α-cristobalite SiO2(101) surface with 4.9 single silanols/nm², etch step (*CH2)SiF2(CH3) + HF(g) → *CH3 + SiF3(CH3)(g) (HF breaking the last Si-C back bond), in-plane cell area of 1.63 nm²; RPBE//r2SCAN+rVV10 (remark: not checked against measurements); adsorption energy before reaction (negative if bound) -0.31 eV; reaction energy (from the separated reactants to the separated products) -1.48 eV; reaction energy (from the separated reactants to the adsorbed products, before desorption) -1.37 eV; desorption energy of the gaseous product -0.11 eV
OH/H-terminated Si(100)-(2×1) (one of each per dimer, all OH on the same side of the dimer row), reaction O-H* + BCl3 → O-BCl2* + HCl (first ligand exchange), simulation cell of area 1.18 nm²; HSE06-D3(BJ)//r2SCAN+rVV10 with a ωB97M-V cluster correction (remark: not checked against measurements); adsorption energy before reaction (negative if bound) -1.15 eV; reaction energy (from the separated reactants to the separated products) -0.78 eV; reaction energy (from the separated reactants to the adsorbed products, before desorption) -1.01 eV; desorption energy of the gaseous product 0.24 eV